Simulation summary

| Crystal | Symmetry | System | Theory | Change in volume [%] |
|---|---|---|---|---|
| tetragonal FeGaAl | I4mm | pressurized to 8 GPa | DFT-HSE06 | -4.321 |
| rhombohedral BaAl2ZrO6 | R32 | pressurized to 3 GPa | DFT-r2SCAN | -1.612 |
| Ga7AlTe3Se5 | P3m1 | at 2 GPa | HSE06+D3 | -6.969 |
| trigonal Li2HfF6 (lithium hexafluorohafnate) | P-31m | pressurized to 9 GPa | DFT-r2SCAN | -9.729 |
| Fe7Co5PtNi | P4mm | at 20 GPa | DFT-r2SCAN | -8.009 |
| triclinic C18H10Te4 | P-1 | pressurized to 3 GPa | r²SCAN+D3(BJ) | -14.25 |
| tetragonal Ga3BP4 | I-42m | pressurized to 12 GPa | DFT-r2SCAN | -9.169 |
| trigonal PbMgS2 | P3m1 | pressurized to 2 GPa | DFT-r2SCAN | -4.374 |
| C7H8Se | P21 | at 1 GPa | r²SCAN+D3(BJ) | -7.920 |
| trigonal Al3P2As | P3m1 | pressurized to 1 GPa | DFT-PBEsol | -1.187 |
| Sc2C | P-3m1 | at 16 GPa | DFT-r2SCAN | -14.01 |
| hexagonal Ga2GeN | P6_3/mmc | pressurized to 3 GPa | DFT-r2SCAN | -2.577 |